Computed values

Zn on Ga's site in GaAl3P4 (P-43m) (an ordered alloy) was studied in DD-RSH-CAM (remark: a further charge may be stable; this method missed its lab check), where its highest stable charge state equals 0.00 e and its lowest value of q among the stable charge states equals -1 e.